[r2SCAN+U and HSE06] Bi12FeO20 [I222]: elastic constant (C44) = 18.0 GPa, elastic constant (C55) = 20.7 GPa, elastic constant (C66) = 27.1 GPa
[r2SCAN+rVV10] Ba2CaAl2As4 [C2/m]: theoretical least direct gap = 0.62 eV
[DFT (r2SCAN)] UN [R-3m]: nearest neighbours (U–N) = 2.46 Å
[DFT (r2SCAN)] orthorhombic perovskite sodium trifluorozincate: strongest infrared line = 235 cm-1, strongest infrared line's intensity = 163 km/mol, total infrared intensity = 993 km/mol, highest polar longitudinal frequency = 503 cm-1
[r2SCAN+SOC] Cu2HgGeSe3S [Cm] (remark: The undoped crystal's own electrons and holes change the coefficient by 10 μV/K or more up to 10¹⁹ per cm³ at 300 K, up to 10²⁰ at 600 K and up to 10²⁰ at 900 K, and the second set's often at heavier doping and lower temperature too. Those values, of which some even have their sign reversed, hang on the gap, and on giving electrons and holes the same relaxation time. r2SCAN usually makes a gap too narrow. HSE06 gives these bands a gap of 0.58 eV): undoped conductivity over relaxation time (third, 300 K) = 0.34 ×10¹⁸ per Ω m s, undoped conductivity over relaxation time (third, 600 K) = 1.3 ×10¹⁸ per Ω m s, undoped conductivity over relaxation time (third, 900 K) = 3.0 ×10¹⁸ per Ω m s
[r2SCAN+SOC] TaPtGa [F-43m], hole carriers (remark: The undoped crystal's own electrons and holes change the coefficient by 10 μV/K or more up to 10¹⁸ per cm³ at 900 K, and the second set's often at heavier doping and lower temperature too. Those values hang on the gap, and on giving electrons and holes the same relaxation time. HSE06 gives these bands a gap of 1.49 eV): Seebeck coefficient at 300 K (doping 1e+18 per cm³) = 556 μV/K, Seebeck coefficient at 300 K (doping 1e+19 per cm³) = 359 μV/K, Seebeck coefficient at 300 K (doping 1e+20 per cm³) = 175 μV/K, Seebeck coefficient at 300 K (doping 1e+21 per cm³) = 64 μV/K
[r2SCAN+rVV10] ZnBeTe2 [Pmn21], at 600 kelvin: lattice thermal conductivity within one 100 nm grain (a) = 5.0 W/(m K), lattice thermal conductivity within one 100 nm grain (b) = 3.5 W/(m K), lattice thermal conductivity within one 100 nm grain (c) = 3.7 W/(m K)
[HSE06+SOC] Ca2MgSbN [P4/mmm], free carriers (electrons): Seebeck coefficient at 300 K (doping 1e+18 per cm³) = -27 μV/K, Seebeck coefficient at 300 K (doping 1e+19 per cm³) = -132 μV/K, Seebeck coefficient at 300 K (doping 1e+20 per cm³) = -28 μV/K